According to r2SCAN+rVV10, Zn<sub>5</sub>S<sub>3</sub>F<sub>4</sub> (C222<sub>1</sub>) has a formation energy of -1.74 eV per atom. According to r²SCAN, AlTcGe (Cmcm) has a formation energy of -0.42 eV per atom. At the r²SCAN level, SnSi<sub>2</sub>O<sub>6</sub> (C2/c) shows a formation energy of -2.58 eV per atom. According to r2SCAN+rVV10, Ga<sub>15</sub>PdO<sub>17</sub>F<sub>15</sub> (P2) has a formation energy of -2.32 eV per atom. According to r²SCAN, WGa3 (Immm) has a formation energy of 0.15 eV per atom. At the r²SCAN level, Sn<sub>2</sub>KGe<sub>3</sub> (Amm2) shows a formation energy of -0.08 eV per atom. According to r2SCAN+D4, Cd(OH)2 (P-3m1) has a formation energy of -1.18 eV per atom. As measured, Cd(OH)2 (P-3m1) has a formation enthalpy of -561.5 kJ/mol, or -1.164 eV/atom. According to r²SCAN, Al<sub>2</sub>Cu<sub>2</sub>Pt<sub>5</sub>Rh (Amm2) has a formation energy of -0.59 eV per atom. According to GGA-PBEsol, Ac<sub>6</sub>N<sub>5</sub>F (C2/m) has a formation energy of -1.46 eV per atom. At the r²SCAN level, LaCo3Al3 (P4/nmm) shows a formation energy of -0.40 eV per atom. According to r²SCAN, Ru<sub>2</sub>KGe<sub>5</sub> (I4/mcm) has a formation energy of 0.02 eV per atom. According to r²SCAN, InSbO4 (I41md) has a formation energy of -1.68 eV per atom. At the r2SCAN+rVV10 level, Na<sub>2</sub>GeSe<sub>3</sub> (P2<sub>1</sub>/c) shows a formation energy of -0.89 eV per atom. At the r²SCAN level, ZnBeMn<sub>11</sub>Ca<sub>5</sub>P<sub>12</sub> (P1) shows a formation energy of -0.85 eV per atom. According to r²SCAN, InGa3N4 (P-43m) has a formation energy of -0.46 eV per atom. According to r2SCAN+U, WTl<sub>2</sub>O<sub>6</sub> (P321) has a formation energy of -1.43 eV per atom. At the HSE06+D3 level, B<sub>15</sub>PN<sub>16</sub> (P6<sub>3</sub>mc) shows a formation energy of -1.24 eV per atom. At the r²SCAN level, Hf5Zr2N2 (C2/m) shows a formation energy of -0.84 eV per atom. At the r²SCAN level, W<sub>3</sub>V<sub>2</sub>O<sub>12</sub> (Pbcn) shows a formation energy of -2.40 eV per atom. According to rev-vdW-DF2, CuBiOS (P4/nmm) has a formation energy of -0.77 eV per atom. At the r2SCANh level, Ga<sub>26</sub>LaAs<sub>27</sub> (F-43m) shows a formation energy of -0.48 eV per atom. According to r²SCAN, WTiC<sub>2</sub> (I4<sub>1</sub>/amd) has a formation energy of -0.50 eV per atom. According to r²SCAN, PtNb<sub>2</sub>C (P6<sub>3</sub>/mmc) has a formation energy of -0.60 eV per atom. At the r²SCAN level, Mg<sub>5</sub>O<sub>4</sub>F<sub>2</sub> (P-3m1) shows a formation energy of -3.17 eV per atom.